{"compound": "Sc₂VTe₄", "space_group": "Cm", "system": "at 600 kelvin", "method": "r2SCAN+rVV10", "force from third-order IFCs as % of that from second-order IFCs at classical thermal displacements": 26, "percentage share of four-phonon interactions in the scattering of heat-conducting phonons": 9, "percentage contribution of tunneling to thermal conductivity": 6}
{"compound": "CaAg₂", "space_group": "Imma", "method": "r2SCAN", "remark": "without LO-TO splitting", "highest phonon wavenumber at q = 0 (without LO–TO splitting) [cm⁻¹]": 189}
{"compound": "AgTaO2F2", "space_group": "P21/m", "method": "HSE06", "optical dielectric constant": 3.28, "refractive index (RI)": 1.81, "n_max − n_min": 0.217, "sub-bandgap reflectance": 0.083, "electronic dipole polarizability [Å³ per formula unit]": 8.91}
{"compound": "MgTa₂O₆", "space_group": "Pmn2₁", "method": "r2SCAN", "remark": "signs depend on the cell's orientation", "second-order NLO tensor element d33 [pm/V]": 10.1, "second-order NLO tensor element d31 [pm/V]": -1.26, "second-order NLO tensor element d32 [pm/V]": 0.77}